Simulation summary

When thermal ALD of Mo on Mo(110) from MoO2Cl2, then CO (doses: 10 Pa for 2 s then 100 Pa for 10 s, with 5 s purges) is calculated with a mean-field microkinetic model on rev-vdW-DF2 (worse than guessing on published processes) (remark: this model missed its lab check; saturation is unsure, as dense layers rebuild the surface; no growth of Mo, with solid MoO2 favoured; that may be false, as this functional puts deposition too far uphill; not yet steady), the net Mo gain per ALD cycle at a substrate temperature of 100 °C is 0.0056 atoms/nm².